{"formula": "BeSe", "sg": "P63/mmc", "case": "at 2 GPa", "xc": "HLE16", "hole mass (harmonic mean over directions) [m_e]": 0.416}
{"formula": "AuScTe2", "sg": "I-42d", "case": "keeping the AgScTe2 lattice", "xc": "vdW-DF3-opt1", "calculated band gap [eV]": 0.91}
{"formula": "Hf4RuRh", "sg": "P4/mmm", "xc": "MS-B86bl", "formation energy [eV/atom]": -0.57}
{"formula": "Zr5Se4", "sg": "I4/m", "case": "-2% uniaxial strain along [110]", "xc": "DFT-PBEsol", "density of states within about 0.2 eV of the Fermi level [states/eV per atom]": 0.609, "energy relative to the unstrained cell [meV/atom]": 2.499, "uniaxial stress, positive in tension [GPa]": -1.819}